Calculated properties

[r2SCAN meta-GGA] HfO2, Hf PKA, m-phase (baddeleyite), a < b < c, β = 99°, 7 oxygen neighbours, supercell of 192 atoms at 0 K, launched along [-0.6 -0.44 1], 25° from pointing at a bonded neighbour, closest approach of the path line 0.9 Å to the O atom 2.0 Å ahead, single 17.2 eV recoil event (remark: not checked against measurements): stored energy of the relaxed damage = 2.85 eV
[PBEsol on r²SCAN+rVV10 geometries] free-standing (001) slab of polar orthorhombic (Pca21) Hf0.5Zr0.5O2 with 6 cation layers, c as polar axis, alternating Hf and Zr planes, 1×2 cell, positive face terminated by 2 OH⁻ and negative face by 2 H⁺, 1 Zn for Hf with 1 O vacancy per cell of 53 Å², dopants in the outermost cation layer on the negative side (remark: not checked against measurements; includes a lasting rearrangement of the host; sensitive to the arrangement of H): vacuum-level step change ΔΔE_vac (doped minus undoped, positive minus negative side of the polarisation) = -0.86 eV
[PBEsol on r²SCAN geometries] ScAl (Pm-3m), Mg migration by the vacancy mechanism, on Sc's site, paired with a vacancy of Sc (remark: the same calculation in r2SCAN missed its lab check; the whole cell distorts, so it may depend on the cell's size; an upper bound): Q at fixed vacancy concentration = 1.61 eV
[BEEF-vdW on rescaled rev-vdW-DF2 geometries] diffusion of subsurface F toward the Cu(100) surface, the most weakly bound atom of an adsorbed layer of 10.2 F atoms/nm² (6 per cell), with the others left on the surface, from its most stable site 2.15 to 4.3 Å deep to that on the surface (remark: not checked against measurements; a host atom moved far off its site; metastable, as a structure with a displaced host atom lies lower; a lower route may have been missed; the saddle leads to a state with another adatom moved; not the effective barrier, as the route passes a lower minimum that would trap the atom): E_TS − E_IS without zero-point energy = 0.04 eV
[DD-r²SCAN] cubic BN (F-43m, cubic), complex of a C dopant on a B site and a C dopant on a B site, most stable configuration of each charge state (remark: the pair may not be bound; not checked against measurements): double donor level (2+/+) above E_v = 4.32 eV, pressure coefficient of the energy separation from the VBM up to the (+2/+1) level = 12 meV/GPa, d[E_C − ε(+2/+1)]/dP = -8 meV/GPa
[DD-PBE0 on HSE06 geometries] alpha-quartz GeO2 (P3121), Al on Ge's site next to Hf on Ge's site, charge 0, spin 1/2, about C1 symmetry, nucleus: Ge with 4 O at 1.73 to 1.75 Å, 3.62 Å from the atom with the most spin (remark: HSE06, which gave the structure, may spread the hole too far): Voronoi spin population of the atom = -0.002 electrons
[harmonic transition-state theory on rev-vdW-DF2] the reaction SiH2I2* → SiHI2* + H* on Si-terminated PtSi(011) (axes b < a < c) precovered with 10.1 F per nm², 1.58 nm² cell (remark: this method missed its lab check on clean surfaces' barriers; the surface itself rearranges; the layer rearranges into a lower form than its reference; an adsorbed state may be short-lived; it may split as it lands; the layer has a lower arrangement that the search missed; counts from the reactant's rearranged layer; the top may be too high, as its layer is in a higher form than the reactant's; may include a further rebuilding of the surface): lg(k_fwd/s⁻¹) at 200 °C = 8.8, lg(k_fwd/s⁻¹) at 300 °C = 9.3, lg(k_fwd/s⁻¹) at 400 °C = 9.6
[DD-r²SCAN] AlN, complex of a Hf dopant on an Al site and a Zr dopant on an Al site, most stable configuration of each charge state (remark: not checked against measurements): defect relaxation volume in charge state +1 at E_F = E_VBM = 17.9 Å3, relaxation volume of the defect with charge +1, electron chemical potential at the CBM = 24.9 Å3, formation energy shift per percent of tensile biaxial (001) strain, q = +1, at E_F = E_V = -322 meV/%, dE_f/dε for uniaxial stress ∥ [100] (ε > 0 in tension, q = +1, E_F = E_VBM, min. over orientations) = -131 meV/%, upper limit over orientations of the formation energy vs. tensile strain slope, uniaxial stress along [100], charge +1, Fermi energy at the valence band edge = -89 meV/%
[r2SCAN meta-GGA] (O2)_i in amorphous In–Ga–Zn–O (In:Ga:Zn = 3:1:2), mean over sites next to voids (remark: a learned potential made the glass; not checked against measurements, and a related check on crystals missed): effective electron correlation energy (U) = 0.11 eV
[HSE06 on r²SCAN geometries] amorphous In2O3, O atom (bonded to 3 In; to 4 In without the defect; 1.72 Å from the defect) at an O vacancy holding two H (charge +2; as one H on metal and a hydroxyl; the missing O was bonded to 4 In; nearest metals In at 2.0 Å, In at 2.3 Å, In at 2.4 Å, In at 2.9 Å and In at 4.0 Å) (remark: such values missed their lab check; a learned potential made the glass): ¹⁷O NMR quadrupolar coupling parameter C_Q = 4.48 MHz
[harmonic transition-state theory on RPBE//rev-vdW-DF2] the reaction HCOOH* → HCO* + OH* on Ir(111) precovered with 7.8 CO per nm², 1.03 nm² cell (remark: the layer rearranges into a higher form than its reference, and a lower one may exist; the reactant is unbound in this method, so this means little): lg(k_fwd/s⁻¹) at 200 °C = 1.9, lg(k_fwd/s⁻¹) at 300 °C = 3.7, lg(k_fwd/s⁻¹) at 400 °C = 4.9
[r²SCAN molecular dynamics] initially bare α-Al2O3(0001), then modified (O replaced by 2 Cl: 2.9 per nm²), recoil ejection of Cl from the surface, kick along the outward normal to the Cl atom, which has 2 Cl-Al bonds to the surface and lies 0.24 Å below the highest atom, 1.37 nm² cell at 0 K, one trajectory after a recoil of 7.816 eV (remark: the fragment may still share charge with the slab where its flight was stopped): normal kinetic energy of the Cl atom at 82.37 fs = 1.76 eV